Simulation summary

monoclinic hafnium oxide, Bi_Hf center, net spin 0 μB at charge +1 and 1 μB at charge 0
functional: HISS
remark: one charge is never the lowest (negative U); the host also self-traps holes; such barriers missed their lab check, and real ones can be far lower
classical capture barrier from the configuration-coordinate curves (hole capture at charge 0): 0.60 eV
Marcus capture barrier (hole capture at charge 0): 0.43 eV

a-InGaZnO₄ obtained at a quenching rate of 270 K ps⁻¹, O atom (bonded to 1 In, 1 Ga and 2 Zn; 3.85 Å from the defect) at interstitial H (charge +1; as a hydroxyl; nearest metals Ga at 2.3 Å, Zn at 2.5 Å, Zn at 2.7 Å, In at 2.8 Å and In at 3.5 Å)
functional: DFT-r2SCAN
remark: such values missed their lab check; a learned potential made the glass; includes a lasting rearrangement of the glass
quadrupole coupling C_Q of ¹⁷O: -2.28 MHz
field-gradient asymmetry η: 0.81

gas-phase reaction CrI → Cr + I
functional: a collision-limit estimate on PBE0-D3(BJ)
remark: not checked against measurements
log10 of an upper bound on the high-pressure rate constant in s⁻¹ (200 °C): -13.3
log10 of an upper bound on the high-pressure rate constant in s⁻¹ (300 °C): -8.5
log10 of an upper bound on the high-pressure rate constant in s⁻¹ (400 °C): -5.2

reaction IrI(CO)⁺(g) → Ir(CO)⁺(g) + I(g)
functional: ωB97M-V//ωB97X-D3(BJ)
remark: not checked against measurements
dissociation energy at 0 K: 1.98 eV

polar orthorhombic HfO₂ whose cation sites are 6.25% La and 6.25% Y, with 3.12% of the O sites vacant to compensate, stress-free, one quasi-random Hf28La2Y2O62 cell
functional: r²SCAN+rVV10
effective coordination number of O: 3.3
mean bond length of O: 2.138 Å

H–Si(110) (every top-layer Si singly H-terminated), reaction Si-H* + SiCl4 → Si-Cl* + SiHCl3, 1.25 nm² cell
functional: optB88-vdW//r²SCAN+rVV10
remark: r2SCAN+rVV10 missed its lab check on barriers
activation barrier (from the adsorbed state): 1.87 eV
transition-state energy (relative to the separated reactants): 1.45 eV

gaseous MoCl3(NCMe)⁻, anion of: (acetonitrile)trichloromolybdenum
functional: ωB97M-V//ωB97X-D3(BJ)
ground-state spin multiplicity: 5

the aqueous cleavage of the Ge-O bond of Ge(OH)3-OGeH3 (a cluster model of GeO2) by H2O2 (keeping its O-O bond), 3 further explicit waters, etchant at 1 mol/L, associative path
functional: ωB97M-V/SMD//B3LYP-D4
remark: this method missed its lab check; the change with temperature is unreliable
Gibbs energy barrier at 80 °C (largest rise from the reactants or any minimum reached first): 67.6 kJ/mol
log10 of the Eyring rate per bond in s⁻¹ (80 °C, 1 mol/L of etchant): 2.9